| Compound | Symmetry | Case | Functional | Remark | Result |
|---|---|---|---|---|---|
| orthorhombic Sr5Ca2Sn3N2 | Cmmm, orthorhombic | - | r²SCAN | - | density of states at the Fermi level 0.097 per eV per atom |
| orthorhombic Ba2Eu2ZnPtO8 | Pnma, orthorhombic | - | r²SCAN | - | abs(m_spin) on Eu (SOC) 5.93 Bohr magnetons; net spin moment with SOC 11.96 μB per formula unit |
| orthorhombic CuInHfTe2S | Cmcm, orthorhombic | - | r²SCAN | - | calculated direct gap Eg,dir with spin-orbit coupling included 0.18 eV |
| orthorhombic Ba4SrMo3O12 | Immm, orthorhombic | - | r²SCAN+U | - | hole mass along the b-axis 2.6 m0; hole effective mass along the c axis 2.9 m0; effective mass of holes in the a direction 22 m0 |
| trigonal TlPd2Se3 | P-3m1, trigonal | - | r²SCAN | - | occupied Se 4p band centre relative to the VBM -3.12 eV |
| monoclinic CsKTe5 | Cm, monoclinic | - | r²SCAN+rVV10 | - | hull distance 12 meV atom⁻¹; crystal binding energy relative to isolated atoms 2.67 eV atom⁻¹; mass density 4.87 g/cm³; formation enthalpy with spin-orbit coupling -0.637 eV atom⁻¹ |
| HfTi4Mn5 | P4/mmm | - | r²SCAN | - | formation energy -0.10 eV atom⁻¹ |
| orthorhombic Hf(SO4)2 | Pnma, orthorhombic | - | r²SCAN shifted to the HSE06 gap | - | refractive index along the a axis at 589 nm 1.78; refractive index along the b axis at 589 nm 1.77; refractive index along the c axis at 589 nm 1.76 |
| orthorhombic Ca3AlP3 | Cmce, orthorhombic | - | r²SCAN | - | elastic constant C11 98.8 GPa; elastic constant C12 42.0 GPa; elastic constant C13 32.6 GPa; elastic constant C22 76.9 GPa; elastic constant C23 49.1 GPa; elastic constant C33 109 GPa |
| ThCr2Si2-type PuCo2Si2 | - | - | r²SCAN | - | mean atoms-in-molecules (AIM) charge on Pu 1.39 e; mean atoms-in-molecules (AIM) charge on Co -0.58 e; mean atoms-in-molecules (AIM) charge on Si -0.12 e |
| cubic TlPt3O4 | Fm-3m, cubic | - | r²SCAN shifted to the HSE06 gap with spin–orbit coupling | - | refractive index extrapolated to infinite wavelength 3.14; electronic dielectric constant 9.89; index of refraction n for 589 nm light 3.79; E_onset (direct absorption, α = 1/μm) 1.73 eV; calculated blueshift of the absorption onset from the bandgap 0.20 eV; E_onset (direct absorption, α = 10/μm) 2.41 eV |
| monoclinic Rb3Cu8Se6 | C2/m, monoclinic | - | r²SCAN | - | ε2^inter(3 eV) 3.6; ε2^inter(5 eV) 5.7 |
| rhombohedral ordered Ga0.5Al0.5O | R-3m, rhombohedral | - | r²SCAN | - | average QTAIM atomic volume of Ga 14.5 Å³; average QTAIM atomic volume of Al 3.1 Å³; average QTAIM atomic volume of O 11.8 Å³ |
| NaRh(CO3)2 | R-3 | - | r²SCAN | - | B/G 1.79; longitudinal wave velocity 5.85 km s⁻¹; shear-wave speed cs 3.31 km s⁻¹; average speed of sound 3.68 km s⁻¹; θD 503 K; κph,min 1.5 W/m·K |
| cubic NaRa4Bi3O12 | Im-3m, cubic | - | r²SCAN with spin–orbit coupling | - | r²SCAN energy gap with spin-orbit interaction 1.01 eV |
| trigonal KCdRuCl6 | P312, trigonal | - | r²SCAN+rVV10 shifted to the HSE06 gap | - | calculated blueshift of the absorption onset from the bandgap 0.13 eV; E_onset (direct absorption, α = 10/μm) 3.33 eV; 589 nm absorption coefficient due to k-conserving transitions 0.26 per μm; theoretical maximum power conversion efficiency of a 0.5 μm thick solar cell from direct absorption 11.8 % |
| ZrAs2Te | Pm | - | r²SCAN+rVV10 | elastically unstable | elastic constant C46 -1.3 GPa |
| TlCu(SO4)(OH) | P21/m | - | r²SCAN+U+rVV10 | - | shortest H–O bond length 0.97 Å; shortest S–O bond length 1.46 Å; shortest Cu–O bond length 1.90 Å; shortest Tl–O bond length 2.56 Å |
| monoclinic CsCeBeS4 | P2_1/m, monoclinic | - | r²SCAN+rVV10 | - | atomic volume 24.6 Å³ per atom |
| tetragonal TaNbSi2Sb2 | P4mm, tetragonal | - | r²SCAN | - | formation energy -0.39 eV atom⁻¹ |
| GdSbTe3 | R3m | - | r²SCAN+rVV10 | - | magnetic moment per atom 0.00 μB per atom |
| tetragonal Rh12IrPt3 | P4/mmm, tetragonal | Ir-193 Mossbauer data | r²SCAN | - | Ir IS vs. Ir metal 0.73 mm/s |
| orthorhombic MgRh2O4 | Pnma, orthorhombic | - | r²SCAN | - | per-atom electron population of the occupied Rh(4d) states 7.3; occupied Rh 4d band centre relative to the VBM -2.41 eV; per-atom electron population of the occupied O(2p) states 5.0; occupied O 2p band centre relative to the VBM -4.69 eV |
| YbHAt | P4/nmm | - | r²SCAN+rVV10 | - | per-atom electron population of the occupied At(6p) states 5.1; occupied At 6p band centre relative to the VBM -4.17 eV |